Calculated properties

When the (010) face of monoclinic Hf4NbC2N3 (space group Cm) (6.8 Å thick) is calculated with hybrid DFT (HSE06) (remark: doubtful: it includes the strain energy of another functional's geometry), the surface energy per unit area is 1.63 J/m^2.
We ran r2SCAN+SOC on the (001) face of tetragonal Y5AuTe4 (space group I4/m) (9.1 Å thick) (remark: doubtful: it includes the strain energy of another functional's geometry) and found that its surface energy per unit area is 0.57 J/m^2.
We ran DFT (PBEsol) on the (110) face of Cs2NaFeCl6 double perovskite (14.5 Å thick) and found that its surface energy per unit area is 0.20 J/m^2.
When the (100) face of tetragonal Cu3In (space group I4/mmm) (3.8 Å thick) is calculated with DFT (PBEsol), the surface energy per unit area is 1.30 J/m^2.
When the (010) face of monoclinic Zn5SSe2Te2 (space group Cm) (4.1 Å thick) is calculated with DFT (PBEsol), the surface energy per unit area is 0.30 J/m^2.
When the (001) face of α-Sr2CrO4 (6.3 Å thick) is calculated with SevenNet-l3i5 (machine-learned potential), the surface energy per unit area is 0.52 J/m^2.
When the (100) face of tetragonal Hf2TiCrN4 (space group I-4m2) (6.6 Å thick) is calculated with HSE03 (remark: doubtful: it includes the strain energy of another functional's geometry), the surface energy per unit area is 1.15 J/m^2.
When the (010) face of orthorhombic PdZn5 (space group Amm2) (4.2 Å thick) is calculated with DFT (r2SCAN), the surface energy per unit area is 1.23 J/m^2.
When the (001) surface of CaCO3 (space group P-1) (12.5 Å film) is calculated with DFT-LDA (remark: doubtful: it includes the strain energy of another functional's geometry), the surface energy per unit area is 0.59 J/m^2. In experiments on CaCO3 (R-3c), the surface energy is 0.23 J/m² (experimental).
When the (010) surface of Cu3AsSe4 (space group Pmn21) (13.4 Å film) is calculated with SevenNet-0 (machine-learned potential), the surface energy per unit area is 0.18 J/m^2.
We ran hybrid DFT (HSE06) on the (100) face of tetragonal SrCu2Si2 (space group I4/mmm) (6.2 Å thick) (remark: doubtful: it includes the strain energy of another functional's geometry) and found that its surface energy per unit area is 1.14 J/m^2.
We ran hybrid DFT (HSE06) on the (10-11) surface of Pd2NiSn4 (space group R-3m) (7.2 Å film) (remark: doubtful: it includes the strain energy of another functional's geometry) and found that its surface energy per unit area is 0.77 J/m^2.